Computed values

Calculations on PdPtAuTe4 (space group Imma) with r²SCAN+rVV10 yield a volume-normalized absorption cross section of a small nanosphere in water (400–700 nm) of 18 μm²/μm³ and a volume-normalized absorption cross section of a small nanosphere in water (700–1350 nm) of 6.3 μm²/μm³.
Calculations on YScRhPt (space group P4mm) with r2SCAN yield a volume-normalized absorption cross section of a small nanosphere in water (400–700 nm) of 26 μm²/μm³ and a volume-normalized absorption cross section of a small nanosphere in water (700–1350 nm) of 5.9 μm²/μm³.
With r2SCAN, we obtain for NaMo3S3 (space group P63/m) a volume-normalized absorption cross section of a small nanosphere in water (400–700 nm) of 5.2 μm²/μm³ and a volume-normalized absorption cross section of a small nanosphere in water (700–1350 nm) of 0.90 μm²/μm³.
Calculations on MoPt3 (space group Pmmn) with r2SCAN yield a volume-normalized absorption cross section of a small nanosphere in water (400–700 nm) of 7.3 μm²/μm³ and a volume-normalized absorption cross section of a small nanosphere in water (700–1350 nm) of 2.4 μm²/μm³.
With r²SCAN+rVV10, we obtain for Ca3La3YS8 (space group R-3m) a volume-normalized absorption cross section of a small nanosphere in water (400–700 nm) of 3.4 μm²/μm³ and a volume-normalized absorption cross section of a small nanosphere in water (700–1350 nm) of 21 μm²/μm³.
With r2SCAN, we obtain for CaLaRhCu (space group Amm2) a volume-normalized absorption cross section of a small nanosphere in water (400–700 nm) of 17 μm²/μm³ and a volume-normalized absorption cross section of a small nanosphere in water (700–1350 nm) of 6.1 μm²/μm³.
Calculations on Sr2Rh3Pt (space group R-3m) with r2SCAN yield a volume-normalized absorption cross section of a small nanosphere in water (400–700 nm) of 22 μm²/μm³ and a volume-normalized absorption cross section of a small nanosphere in water (700–1350 nm) of 3.5 μm²/μm³.
Calculations on SrAu2Sb (space group Cmcm) with r2SCAN yield a volume-normalized absorption cross section of a small nanosphere in water (400–700 nm) of 14 μm²/μm³ and a volume-normalized absorption cross section of a small nanosphere in water (700–1350 nm) of 6.4 μm²/μm³.
Calculations on Zr2PdZn16 (space group R3m) with r2SCAN yield a volume-normalized absorption cross section of a small nanosphere in water (400–700 nm) of 11 μm²/μm³ and a volume-normalized absorption cross section of a small nanosphere in water (700–1350 nm) of 5.3 μm²/μm³.
With r2SCAN, we obtain for MgIrPdZn (space group F-43m) a volume-normalized absorption cross section of a small nanosphere in water (400–700 nm) of 20 μm²/μm³ and a volume-normalized absorption cross section of a small nanosphere in water (700–1350 nm) of 5.1 μm²/μm³.
With r2SCAN, we obtain for Zr5Ru4Ag (space group P4/mmm) a volume-normalized absorption cross section of a small nanosphere in water (400–700 nm) of 12 μm²/μm³ and a volume-normalized absorption cross section of a small nanosphere in water (700–1350 nm) of 4.9 μm²/μm³.
With r2SCAN, we obtain for Sc2Mn5B4 (space group Fmmm) a volume-normalized absorption cross section of a small nanosphere in water (400–700 nm) of 15 μm²/μm³ and a volume-normalized absorption cross section of a small nanosphere in water (700–1350 nm) of 4.7 μm²/μm³.
With r2SCAN, we obtain for LaPt3As (space group I4mm) a volume-normalized absorption cross section of a small nanosphere in water (400–700 nm) of 15 μm²/μm³ and a volume-normalized absorption cross section of a small nanosphere in water (700–1350 nm) of 5.6 μm²/μm³.
Calculations on Ca6Sb3O2 (space group I4/mmm) with r²SCAN+rVV10 yield a volume-normalized absorption cross section of a small nanosphere in water (400–700 nm) of 3.9 μm²/μm³ and a volume-normalized absorption cross section of a small nanosphere in water (700–1350 nm) of 13 μm²/μm³.
With r2SCAN, we obtain for CaYRhAg (space group P4mm) a volume-normalized absorption cross section of a small nanosphere in water (400–700 nm) of 31 μm²/μm³ and a volume-normalized absorption cross section of a small nanosphere in water (700–1350 nm) of 6.4 μm²/μm³.
Calculations on Sc2IrPt (space group P4/mmm) with r2SCAN yield a volume-normalized absorption cross section of a small nanosphere in water (400–700 nm) of 26 μm²/μm³ and a volume-normalized absorption cross section of a small nanosphere in water (700–1350 nm) of 4.9 μm²/μm³.